{"formula": "AgPd5", "sg": "P4/mmm", "xc": "PET-OMAD-S (machine-learned potential)", "volume [Å³/atom]": 14.9}